Computed values

When the Ge_Si–Fe_i center in diamond cubic Si (charge +1, spin 3/2, about Cs symmetry, nucleus: Ge with 4 Si at 2.39 to 2.43 Å and 1 Fe at 2.83 Å, part of the defect, 2.83 Å from the atom with the most spin) is calculated with DFT-HSE06 (remark: the isotropic part lacks core polarization), the principal ⁷³Ge hyperfine value (smallest in size) is -2.10 MHz, the principal ⁷³Ge hyperfine value (middle in size) is -2.74 MHz and the principal ⁷³Ge hyperfine value (largest in size) is -2.82 MHz.
When the Si-O bond-breaking step in wet etching of low-k SiCOH (modeled by the Si(CH3)3-OSiH3 cluster) by aqueous H2F3⁻ (extra explicit waters: 3, etchant: 1 M, mechanism: associative, path: alternative to the lowest found) is calculated with ωB97M-V/C-PCM//B3LYP-D4 (remark: this method missed its lab check), the Gibbs energy barrier at 25 °C (largest rise from the reactants or any minimum reached first) is 93.8 kJ/mol.
When an O atom (bonded to 2 In, 1 Ga and 1 Zn; 3.38 Å from the defect) at interstitial H (charge -1; as H on metal; nearest metals Ga at 1.8 Å, In at 1.8 Å, Zn at 2.9 Å, In at 3.0 Å and In at 3.3 Å) in amorphous indium gallium zinc oxide with an atomic ratio of In:Ga:Zn = 3:1:2 is calculated with LAK on r2SCAN geometries (remark: such values missed their lab check; a learned potential made the glass; usually not the lowest form at this charge), the quadrupole coupling C_Q of ¹⁷O is 3.10 MHz.
We ran r2SCAN + Landauer transport on Si at the Σ13 (510)[001] symmetric tilt grain boundary in bcc Mo (interstitial, 3.95 solute atoms per nm²) (remark: this method missed its lab check on pure metals' clean boundaries; may not be converged) and found that its specific resistance added to the clean boundary's is 0.295 fΩ m², its specific resistance is 0.883 fΩ m², its mean electron reflection probability is 52.2 % and its Landauer conductance per area is 0.5911 ×10¹⁵ S/m².
When an O atom (bonded to 3 Ga and 1 Zn; to 3 Ga without the defect; 2.60 Å from the defect) at an O vacancy holding two H (charge +2; as one H on metal and a hydroxyl; the missing O was bonded to 2 Ga and 2 Zn; nearest metals Ga at 1.8 Å, Zn at 2.2 Å, Ga at 2.3 Å, Zn at 2.5 Å and Ga at 3.2 Å) in amorphous Ga-Zn-O with Ga:Zn = 5:1 is calculated with DFT-r2SCAN (remark: not checked against measurements; a learned potential made the glass; without the cell's charged background, about 0.2 eV higher per unit of positive charge; with the core hole its sign may differ), the initial-state O 1s binding-energy shift (relative to its element's mean in the defect-free film) is 1.64 eV and the initial-state O 1s binding-energy shift (relative to the same atom without the defect) is 1.29 eV.
When gaseous GaF3(NHMe2)⁺ (doublet, in loosely held pieces, cation of: (dimethylamine)trifluorogallium) is calculated with ωB97X-D3(BJ), the Hirshfeld charge on the Ga atom is 0.88 e, the least positive Hirshfeld charge on one F atom is -0.26 e, the most positive Hirshfeld charge on one F atom is -0.25 e, the Hirshfeld spin population on the Ga atom is 0.00 and the Hirshfeld spin population on each F atom is 0.00.
We ran DFT-r2SCAN on the tetragonal polymorph of HfO2 (P42/nmc) with 3.12% of its cation sites taken by Sc and 3.12% by Nb (relaxed lattice parameters and positions (zero stress), one Hf30ScNbO64 SQS, no configurational averaging) (remark: the same calculation in r2SCAN+rVV10 missed its lab check; the tetragonal cell has distorted in this method) and found that its energy relative to the polar Pca21 phase is 73.3 meV per formula unit.
We ran r2SCAN+rVV10 on the reaction PH3(g) → PH2* + H* (dissociative adsorption; PH2 goes to the Si atom and H to the C atom) at an atom of a step's edge and the lower terrace's nearest (bare Si and bare C) on otherwise hydrogen-covered (000-1) face of 4H-SiC with bilayer steps (2.62 nm² simulation cell) and found that its Bader charge of the reacting Si atom at the transition state is 2.80 e, its Bader charge of the reacting C atom at the transition state is -2.76 e, its Bader charge of the reacting P atom at the transition state is 1.38 e and its Bader charge of the reacting H atom at the transition state is -0.39 e.
We ran RPBE//rev-vdW-DF2 on loss of one H atom from adsorbed SiHI to the surface, forming SiI* and H*, on Si-terminated NiSi2(111) and found that its activation barrier from the adsorbed reactant is 0.23 eV.
We ran r2SCAN ΔSCF on r2SCAN+rVV10 geometries on a C atom (bonded to O and Co; C-O 1.14 Å, C-Co 1.76 Å; one of 5 alike) of intact adsorbed dicobalt hexacarbonyl tert-butylacetylene on pristine am-InGaZnO4 surface (at a coverage of 0.86/nm²) (remark: its lab check passed, but had no case like this; one small patch, and a learned potential made the glass; less sure, as electrons probably drifted into a level that the hole pulls down) and found that its core-level C 1s binding energy (from the vacuum level of the adsorbate-free surface, calibrated to one measured line) is 293.27 eV.
When TS2 for Si–O cleavage in Si(OSiH3)2(OCH3)-OSiH3 (SiO2 cluster model) by HF + H3O⁺ in water (3 further explicit waters, etchant at 1 mol/L, its parts already together, associative path; at this point: 2 H transfers) is calculated with ωB97M-V/SMD//B3LYP-D4, the Si-O Wiberg bond order (bond to the leaving group) is 0.44, the intrinsic atomic orbital charge on the central Si is 1.91 e and the intrinsic atomic orbital charge on the leaving O is -0.89 e.
We ran rev-vdW-DF2 on the reaction 2 RuCl4(g) + 7/2 Si2H6(g) → Ru2Si3(s) + 4 SiCl2(g) + 21/2 H2(g) (remark: this method missed its lab check, putting depositions too far uphill) and found that its electronic reaction energy is -8.62 eV, its reaction free energy with each gas at 1 bar (200 °C) is -13.94 eV, its reaction free energy with each gas at 1 bar (300 °C) is -14.93 eV and its reaction free energy with each gas at 1 bar (400 °C) is -15.93 eV.
When an O atom (bonded to 1 In, 1 Ga and 2 Zn at 1.84 to 2.33 Å) in amorphous indium gallium zinc oxide with an atomic ratio of In:Ga:Zn = 2:1:1 (quenched sample no. 2, free of defects) is calculated with HSE06 on r2SCAN geometries (remark: such values missed their lab check; a learned potential made the glass; the sign means little, as η is near 1), the quadrupole coupling C_Q of ¹⁷O is -2.56 MHz.
When the gas-phase dissociative ionization e⁻ + Zn(nPr) → Zn + nPr⁺ (rearranged) + 2 e⁻ is calculated with B2GP-PLYP-D3(BJ)//ωB97X-D3(BJ) (remark: not checked against measurements), the thermochemical threshold energy at 0 K is 7.66 eV.
We ran r2SCAN+rVV10 on one Ne atom in amorphous silicon nitride with 20 at.% incorporated H (SiN:H, simulated as Si44N62H26) (in one cell's bottleneck window, ringed by 8 silicon and 8 nitrogen atoms, centered 1.87 Å from the nearest atom of the unperturbed matrix, closest approach 2.12 Å between neon and hydrogen) (remark: the glass is a bond-switching model; the barrier is only a lower bound for its path; the top is approximate, as no saddle converged) and found that its length of the hop over the barrier is 2.4 Å, its largest net move of an atom of the glass in the hop over the barrier is 0.3 Å, its barrier of that single hop from its shallower side (at coarser settings) is 0.02 eV and its barrier of that single hop from its deeper side (at coarser settings) is 0.69 eV.
When an O atom (bonded to 2 Ga and 1 Zn; 2.76 Å from the defect) at interstitial H (charge -1; as a hydroxyl; nearest metals Ga at 2.3 Å, Zn at 2.5 Å, Zn at 2.8 Å, Zn at 2.9 Å and Zn at 3.0 Å) in amorphous Ga-Zn-O with Ga:Zn = 1:1 is calculated with LAK on r2SCAN geometries (remark: such values missed their lab check; a learned potential made the glass; metals trap two of the electrons, and in HSE06 such forms are almost never as stable as charge +1; includes a lasting rearrangement of the glass), the quadrupole coupling C_Q of ¹⁷O is 4.40 MHz.
When rutile TiO2 with 1 Ge for Ti in 8 formula units ((110) film at -2% biaxial strain, space group C2/m, the ideal rutile cell's axes a ≤ b, single domain at 0 K and fixed strain) is calculated with DFT-PBEsol (remark: the same calculation in r2SCAN+rVV10 missed its lab check; for one orientation of the dopants; undoped rutile TiO2 comes out much too soft), the mean static permittivity is 59.4, the static permittivity normal to the film is 65.2, the static permittivity along a is 56.0, the static permittivity along b is 56.0 and the static permittivity along c is 66.2.
We ran ωB97M-V//ωB97X-D3(BJ) on gaseous CrO2Br (name: bromodioxochromium) (remark: not checked against measurements; spin-contaminated) and found that its anion vertical detachment energy is 4.09 eV.
When the reaction SiHSiH3(g) + H* → SiH2(SiH3)* (insertion in a surface bond) at a surface Sn atom next to Ge on Ge(001) surface with a 2×1 surface unit cell and H termination (2.56 nm² simulation cell) is calculated with r2SCAN+rVV10 (remark: not checked against measurements; a structure isn't fully relaxed), the reaction energy (from the separated reactants to the product) is -3.21 eV.
We ran HSE06-D3(BJ)//r2SCAN+rVV10 on the reaction N-H* + Hf(NMe2)4 → N-Hf(NMe2)3* + HNMe2 (Hf(NMe2)4 = tetrakis(dimethylamido)hafnium) at a full inhibitor layer of bis(dimethylamino)dimethylsilane (bound by SiMe2(NMe2)2 + H* → SiC4H12N* + C2H7N; 2.0 per nm²), less one molecule per cell, on β-Si3N4(0001) with 6.0 OH/nm² and 6.0 NH/nm² (1.50 nm² periodic slab model) (remark: not checked against measurements; other bonds change too; the slab has a lower form) and found that its reaction energy (from the separated reactants to the adsorbed products) is 0.08 eV and its reaction energy (from the separated reactants to the separated products) is -0.50 eV.
We ran ωB97M-V//ωB97X-D3(BJ) on gaseous IrCl3(OH) (name: trichloro(hydroxo)iridium) and found that its change in the anion's energy on relaxing from the neutral's geometry is -0.19 eV.
We ran PBE0-D3(BJ) on gaseous Mg(acac)2 (acac: acetylacetonato) and found that its Mg-O distance (centre to ligand) is 1.942 Å, its intrinsic atomic orbital charge on the central Mg is 1.66 e and its Bader charge on the central Mg is 1.77 e.
We ran r2SCAN+rVV10 on the reaction O-H* + GeMe4 → O-GeMe3* + CH4 (first ligand exchange) on (101) face of α-cristobalite (SiO2) bearing 4.9 single silanols (≡Si–OH) per square nanometre (computational cell spanning 1.63 nm^2) and found that its highest occupied level of the slab (before the step, relative to vacuum) is -8.31 eV, its lowest unoccupied level of the slab (before the step, relative to vacuum) is -1.60 eV and its change in the cell's outward dipole (at the transition state, from the surface before the step) is 0.96 e Å.
When the aqueous cleavage of the Si-O bond of Si(OH)F2-OSiH3 (a cluster model of SiO2) by HF2⁻ (6 further explicit waters, etchant at 1 mol/L, an alternative to the lowest path found, associative path) is calculated with ωB97M-V/C-PCM//B3LYP-D4 (remark: this method missed its lab check), the Gibbs energy barrier at 25 °C (largest rise from the reactants or any minimum reached first) is 40.4 kJ/mol.